EAM (force field) gives NiPtCo₂Fe₂ [P4mm] ((001) biaxial strain, ε_∥ = +2.4%, ε_⊥ = 0) a strain energy E_s of 16.55 meV/atom and an average in-plane stress (σ_xx + σ_yy)/2 (tensile > 0) of 9.008 GPa.

PET-OMAD-S (machine-learned potential) gives Zn₃Ag [P6̄m2] (+1.2% (0001) biaxial strain) a strain energy E_s of 1.760 meV/atom and an average in-plane stress (σ_xx + σ_yy)/2 (tensile > 0) of 1.578 GPa.

Tersoff (force field) predicts that 10H-SiC [P3m1] (+2% uniaxial strain along [1-100]) has a strain energy E_s of 5.586 meV/atom and a tension-positive uniaxial stress of 9.089 GPa.

CHGNet 0.3.0 (machine-learned potential) predicts that Au₅Ca [F4̄3m] ((111) biaxial strain, ε_∥ = -3%, ε_⊥ = 0) has a strain energy E_s of 26.17 meV/atom and an average in-plane stress (σ_xx + σ_yy)/2 (tensile > 0) of -7.651 GPa.

MACE-MPA-0+D3(BJ) (machine-learned potential) gives Ti₃SrBa₂O₉ [Pm] (-2.4% (001) biaxial strain) a strain energy E_s of 10.71 meV/atom and an average in-plane stress (σ_xx + σ_yy)/2 (tensile > 0) of -5.986 GPa.

RPBE predicts that MgSiNSb [P3m1] (uniaxial [0001] strain of -2%) has a strain energy E_s of 2.618 meV/atom and a tension-positive uniaxial stress of -2.047 GPa.

CHGNet 0.3.0 (machine-learned potential) predicts that Zn₄Cd₃MgO₈ [P3m1] (+0.75% (0001) biaxial strain) has a strain energy E_s of 0.688 meV/atom and an average in-plane stress (σ_xx + σ_yy)/2 (tensile > 0) of 0.977 GPa.

WC predicts that Mg₂ScSe₃F [P6̄m2] (+1.5% (0001) biaxial strain) has a strain energy E_s of 4.413 meV/atom and an average in-plane stress (σ_xx + σ_yy)/2 (tensile > 0) of 2.483 GPa.